{"compound": "aqueous [Zr(OH)4(H2O)2]", "system": "octahedral, singlet", "method": "B3LYP-D4/C-PCM with 12 explicit outer waters", "mean bond length ⟨Zr–OH⟩ [Å]": 2.050, "mean Zr–O(water) bond distance [Å]": 2.321, "mean H-bond count with outer waters (solute as donor)": 7.3, "average number of H-bonds accepted from outer-shell waters": 5.3}
{"compound": "monocation [Zr(OH)3(H2O)3]⁺ in water solution", "system": "octahedral, S = 0", "method": "B3LYP-D4/C-PCM with 12 explicit outer waters", "mean bond length ⟨Zr–OH⟩ [Å]": 2.008, "mean Zr–O(water) bond distance [Å]": 2.275, "mean H-bond count with outer waters (solute as donor)": 8, "average number of H-bonds accepted from outer-shell waters": 3.5}